Calculated properties

formula, symmetry, theory, result, expt.
iron tetraphosphide (FeP₄), C2/c, DFT-r2SCAN, electron effective mass at 20° from the c axis 0.69 m_e; electron effective mass along the b axis 0.81 m_e; effective electron mass at 20° to the a* axis 1.1 m_e, -
Ca₅Si₂N₆, C2/m, DFT-r2SCAN, electron effective mass along the b axis 0.40 m_e; effective electron mass at 17° to the a* axis 2.0 m_e; electron effective mass at 17° from the c axis 14 m_e, -
Ac₃AgCo₂O₉, Cc, r²SCAN+U, electron effective mass m_e* along the a direction 1.7 m_e; electron effective mass along the b axis 2.4 m_e, -
titanium(IV) oxide (TiO₂), Pbcn, DFT-r2SCAN, electron effective mass along the b axis 0.90 m_e; electron effective mass m_e* along the a direction 2.4 m_e; electron effective mass along [001] 11 m_e, "TiO2 (anatase, I41/amd): electron mass 1 m_e (smallest effective mass, slightly oxygen-deficient), electron mass 1 m_e (single crystal)"
Sb₂Si₃O₉, P6₃/m, r²SCAN+rVV10, electron mass m* in the basal (ab) plane 3.8 m_e; electron effective mass along [001] 0.73 m_e, -
BaAg2RuF8, P2/m, DFT-r2SCAN, electron effective mass along [001] 26 m_e, -
Pb2HIO6, P1, DFT-r2SCAN, electron effective mass at 11° from the c axis 0.96 m_e; effective electron mass at 14° to the b* axis 1.1 m_e; effective electron mass at 9° to the a* axis 1.3 m_e, -
SrAuO₂, C2/m, DFT-r2SCAN, m_e* (7° from [101]) 0.36 m_e; electron effective mass along the b axis 0.70 m_e; m_e* (28° from [101̄]) 2.2 m_e, -
C₇H₇N₅, P2₁/c, r²SCAN+rVV10, effective electron mass at 18° to the a* axis 1.7 m_e; electron effective mass at 18° from the c axis 4.4 m_e; electron effective mass along the b axis 4.5 m_e, -
MgV₂I₆, C2/m, r²SCAN+U+rVV10, electron effective mass along the b axis 0.99 m_e; electron effective mass along [001] 1.9 m_e, -
LaY3(BO3)4, R32, DFT-r2SCAN, electron mass m* in the basal (ab) plane 27 m_e; electron effective mass along [001] 47 m_e, -
C₄H₁₂N₂O₁₀Se₂V₂, P2₁/c, r²SCAN+rVV10, electron effective mass along the b axis 7.0 m_e; electron effective mass along [001] 16 m_e, -
CuZn(SO₄)₂, P2₁/c, DFT-r2SCAN, electron effective mass along [001] 5.8 m_e; electron effective mass along the b axis 8.1 m_e, -
CsAc₂(IO₆)(O₂), P2/m, DFT-r2SCAN, electron effective mass along the b axis 0.49 m_e; effective electron mass at 17° to the a* axis 0.82 m_e; electron effective mass at 17° from the c axis 2.5 m_e, -
RbZn4As3, P4/mmm, DFT-r2SCAN, electron mass m* in the basal (ab) plane 0.15 m_e; electron effective mass along [001] 35 m_e, -
CaY₂F₈, Cm, DFT-r2SCAN, m_e* (24° from [101]) 0.98 m_e; m_e* (3° from [101̄]) 1.1 m_e; electron effective mass along the b axis 1.4 m_e, -